Compound & Symmetry & Method & Atomic volume [Å³/atom] \\
\hline
Ti2TaRh3 & P4/mmm & DFT (r2SCAN) & 15.0 \\